GGA-PBEsol run on Pt [Fm-3m], Ge on Pt's site at the 1/2⟨110⟩ 60° dislocation, Burgers vector 1/2⟨110⟩, line along ⟨110⟩, glide plane (111), one defect per 8.3 Å of line finished: Ge nearest-neighbour distance at the dislocation core = 2.42 angstrom, Löwdin charge on Ge at the dislocation core = -0.29 e, distance of the lowest-energy site from the dislocation core centre = 2.4 angstrom, excess Voronoi cell volume at its preferred segregation site in the solute-free core = 7.7 %
rev-vdW-DF2 run on HCOOH* → CHOH* + O* on Ru(10-15) precovered with 5.9 C2H5/nm², in-plane cell area 1.35 nm² (remark: the layer has a lower arrangement that the search missed; the layer rearranges into a higher form than its reference, and a lower one may exist; the search may have missed a lower arrangement of the layer) finished: O–C distance in the transition state, breaking bond = 1.87 angstrom, ν‡ (magnitude of the imaginary frequency, fixed slab) = 308 1/cm, net atomic Bader charges summed over the adsorbate in the transition state = -0.72 e, ΔZPE‡ (forward) = -0.03 eV